Crystal & Space group & Case & Functional & Near-Fermi-level density of states (DOS, window half-width ≈ 0.4 eV) [states/eV per atom] & Spin polarization near E_F [%] & net spin magnetisation per cell [Bohr magnetons] & max. atomic spin moment m_s [Bohr magnetons] \\
\hline
ZrOs & Pm-3m & Co substituting for Os, 6.25% Co & GGA-PBE & 0.267 & 14.60 & 1.635 & 1.414 \\